Calculated properties

HBr/GaN(10-10) (3.0 molecules nm⁻² adsorbed on the clean surface), 0.99 nm^2 surface supercell by r²SCAN+rVV10 -> mean Bader charge of added Br bonded to 1 Ga -0.57 e, mean bonded Br-Ga interatomic distance, added Br attached to 1 Ga 2.322 Å
Ge(110), with one H on each top Ge atom, after adsorbing 2.9 HCl per nm², 1.36 nm² cell by r²SCAN+rVV10 (remark: a rebuilt layer, which a real surface needn't reach) -> mean Bader charge of added Cl bonded to 1 Ge -0.57 e, mean bonded Cl-Ge interatomic distance, added Cl attached to 1 Ge 2.189 Å
reconstructed SrO-terminated tetragonal SrTiO3(001) after hydroxylation, with bridging OH on two Sr and lattice OH, carrying 1.7 adsorbed HCl per nm², 1.21 nm^2 surface supercell by r²SCAN+rVV10 (remark: a rebuilt layer, which a real surface needn't reach) -> mean Bader charge of added H bonded to 1 O 0.64 e, mean bonded H-O interatomic distance, added H attached to 1 O 0.997 Å
W(110) with 21.2 F atoms per nm² coadsorbed with a pre-existing (2×1) half monolayer of O in three-fold hollow sites, 1.13 nm^2 surface supercell by r²SCAN+rVV10 (remark: a rebuilt layer, which a real surface needn't reach) -> mean Bader charge of added F bonded to 1 W -0.59 e, mean bonded F-W interatomic distance, added F attached to 1 W 1.845 Å
initially adsorbate-free monoclinic ZrO2(001) (restructured, HBr uptake of 0.9 molecules nm⁻²), 1.07 nm^2 surface supercell by r²SCAN+rVV10 -> mean Bader charge of added Br bonded to 2 Zr -0.68 e, mean bonded Br-Zr interatomic distance, added Br attached to 2 Zr 2.810 Å
initially clean ZrN(100) after O-for-N substitution at 1.2 nm⁻², 0.84 nm^2 surface supercell by r²SCAN+rVV10 -> mean Bader charge of added O bonded to 5 Zr -1.51 e, mean bonded O-Zr interatomic distance, added O attached to 5 Zr 2.373 Å
β-Si3N4(0001) (6.0 OH/nm², 6.0 NH/nm²) after uptake of 5.3 HF/nm², 1.50 nm^2 surface supercell by r²SCAN+rVV10 (remark: a rebuilt layer, which a real surface needn't reach; the starting surface has a lower form) -> mean Bader charge of added F bonded to 1 Si -0.88 e, mean bonded F-Si interatomic distance, added F attached to 1 Si 1.594 Å
4H-SiC(000-1) surface with every top-layer C capped by one H, after 1.0 H per nm² are exchanged for Br, 0.98 nm^2 surface supercell by r²SCAN+rVV10 (remark: on the hexagonally stacked one of this polytype's two terraces) -> mean Bader charge of added Br bonded to 1 C -0.22 e, mean bonded Br-C interatomic distance, added Br attached to 1 C 2.003 Å
initially bare NiSi(010), in the setting Pnma, whose b is the shortest axis, after adsorbing 7.1 O per nm², 1.13 nm² cell by r²SCAN+rVV10 (remark: a rebuilt layer, which a real surface needn't reach; the starting surface has a lower form) -> mean Bader charge of added O bonded to 2 Si -1.66 e, mean bonded O-Si interatomic distance, added O attached to 2 Si 1.651 Å
reorganized amorphous SiO2 surface with OH termination after HCl adsorption to a coverage of 0.7 nm⁻², 1.45 nm^2 surface supercell by r²SCAN+rVV10 (remark: a rebuilt layer, which a real surface needn't reach; one patch of a glass that a learned potential made) -> mean Bader charge of added Cl bonded to 1 Si -0.80 e, mean bonded Cl-Si interatomic distance, added Cl attached to 1 Si 2.044 Å
rhodium (100) surface, bare before adsorption, with 3.5 × 10¹⁴ I atoms/cm² adsorbed, 1.15 nm^2 surface supercell by r²SCAN+rVV10 (remark: its electronic state is in doubt; r2SCAN+rVV10's magnetism here may be an artefact) -> mean Bader charge of added I bonded to 4 Rh -0.08 e, mean bonded I-Rh interatomic distance, added I attached to 4 Rh 2.692 Å
Ru(0001) slab with a (2×2) O_hcp adlayer at ¼ ML and 15.9 added F adatoms per nm², 1.01 nm^2 surface supercell by r²SCAN+rVV10 (remark: a rebuilt layer, which a real surface needn't reach) -> mean Bader charge of added F bonded to 1 Ru -0.51 e, mean bonded F-Ru interatomic distance, added F attached to 1 Ru 1.852 Å
GaAs(110) slab, initially bare, with Br surface coverage of 8.9 atoms per square nanometre, 1.35 nm^2 surface supercell by r²SCAN+rVV10 (remark: a rebuilt layer, which a real surface needn't reach) -> mean Bader charge of added Br bonded to 2 Ga -0.51 e, mean bonded Br-Ga interatomic distance, added Br attached to 2 Ga 2.518 Å
initially bare monoclinic WO3(001), after replacing 1.8 O per nm² by 2 F each, 1.08 nm² cell by r²SCAN+rVV10 -> mean Bader charge of added F bonded to 1 W -0.61 e, mean bonded F-W interatomic distance, added F attached to 1 W 1.866 Å
niobium (110) surface, bare before adsorption, with 13.0 × 10¹⁴ O atoms/cm² adsorbed, 0.92 nm^2 surface supercell by r²SCAN+rVV10 -> mean Bader charge of added O bonded to 3 Nb -1.21 e, mean bonded O-Nb interatomic distance, added O attached to 3 Nb 2.046 Å